Computed values

Crystal, Case, Method, Remark, Result
OH-covered amorphous SiO2 (4.1 nm⁻²), "etch step (*O)3Si(OH) + HCl(g) → (*O)3SiCl + H2O(g) (HCl replacing OH), initial Si site coordination: 4 O at 1.60/1.63/1.64/1.64 Å, A_cell = 1.45 nm²", HSE06-D3(BJ)//r2SCAN+rVV10, "not checked against measurements; one patch of a glass that a learned potential made; one site of one small amorphous model; the surface is metastable, as it has a lower form", "adsorption energy E_ads prior to reaction, with negative values for exothermic adsorption -0.36 eV; ΔE (separated reactants → separated products) 0.16 eV; most favorable ΔEr among the sites examined, with reactants and products both at infinite separation 0.10 eV; reaction energy to the adsorbed products, referenced to the separated reactants, excluding desorption 0.09 eV; desorption energy of the product molecule 0.06 eV"
Cl-covered Si(110), "reaction GeH4(g) + Cl* → H* + GeH3Cl(g) (exchange with a surface group; the two bonds swap partners) at a surface Si atom, 1.25 nm² cell", ωB97M-V//r2SCAN+rVV10 with a CCSD(T) cluster correction, not checked against measurements; includes the strain of a crowded layer, "E_ads of the unreacted molecule (negative = bound) -0.20 eV; energy of the separated products relative to the separated reactants -0.18 eV; reaction energy to the adsorbed product state, referenced to the separated reactants, before desorption -0.49 eV; desorption energy E_des (gaseous product) 0.32 eV"